Calculated properties

When tetragonal Pb2SnHgTe4 [I4/mmm, No. 139] is calculated with PBE (remark: doubtful: it includes the strain energy of another functional's geometry), the relative energy E_rel (reference: P4mm ordering) is 2.190 meV/atom.

We ran PBE on orthorhombic Re3Mn3In2C2 [Pmmm, No. 47] (remark: not the ground state; doubtful: it includes the strain energy of another functional's geometry) and found that its relative energy E_rel (reference: P4mm ordering) is -30.19 meV/atom.